Simulation summary

| crystal | symmetry | case | method | remark | result |
|---|---|---|---|---|---|
| 4H-SiC | P63mc | interstitial N, net spin 1 μB at charge 0 and 0 μB at charge -1, in a metastable form at charge 0 | HISS | this method missed its lab check | charge-state transition level (0/1-) referenced to the VBM 2.26 eV; charge-state transition level (0/1-) under the CBM 1.42 eV |
| wurtzite AlN with In on 33.3% of the cation sites | - | (0001) film at 0% biaxial strain, one quasi-random Al32In16N48 cell | DFT (r2SCAN) | not checked against measurements | static dielectric constant in the c-plane, strain-clamped 9.13; static dielectric constant parallel to c at constant strain, ε∥^S 10.49 |